formula	symmetry	system	method	work function [eV]
orthorhombic MnCoSi	Pnma	(101) slab, outermost layer MnSi, subsurface Mn	r²SCAN	4.38
monoclinic intermetallic La4Ni2Zn3	P2/m	(001) slab, outermost layer Zn, subsurface La	r²SCAN	3.54
tetragonal Zr5Si2Te	I4/mcm	(001) slab, outermost layer Te, subsurface 2 Zr	r²SCAN	3.87
Mg4IrPdSi2	P-6m2	(0001) surface, ending in Mg over PdSi	r²SCAN	2.09
trigonal V10Si6C	P-31m	(0001) slab, outermost layer 2 V, subsurface V3Si3	r²SCAN	3.51
cubic intermetallic Nb3In	Pm-3n	(110) slab, outermost layer In, subsurface Nb	r²SCAN	4.53
Sr5Ta5O17	Pnnm	(110) surface, ending in O over O, SrO, O, Sr, O, TaO, TaO2, Sr (out of SrO) and Sr	r²SCAN	3.18
NdCuGe2	Cmcm	(010) surface, ending in Nd over Ge	r²SCAN	2.35
hexagonal lanthanum rhodium silicide (LaRh3Si2)	P6/mmm	(11-21) slab, outermost layer Rh, subsurface LaRh2Si2	r²SCAN	4.16
tetragonal calcium zinc gallium germanide (Ca2Zn3Ga4Ge)	P-4m2	(001) slab, outermost layer a half layer of Ca, subsurface Ga	r²SCAN	3.27
orthorhombic intermetallic Y4Rh3Zn	Pmmm	(011) slab, outermost layer Y (out of YRh), subsurface YRh and YRh	r²SCAN	3.05
tetragonal lanthanum magnesium platinum germanide (LaMgPtGe2)	I-4m2	(101) slab, outermost layer Mg, subsurface Ge	r²SCAN	3.54
tetragonal ordered Hf0.5Ti0.5CuSn2	P4mm	(101) slab, outermost layer a half layer of Sn, subsurface Sn	r²SCAN	4.53
orthorhombic strontium rhodium platinum boride (Sr2Rh4PtB4)	Fmmm	(111) slab, outermost layer Sr, subsurface B	r²SCAN	2.63
TlCu6S4	I4/mmm	(102) surface, ending in S over S and 4 Cu	r²SCAN	5.33
monoclinic barium iridium oxide (Ba4Ir3O10)	P21/c	(110) slab, outermost layer Ir, subsurface Ba	r²SCAN	3.86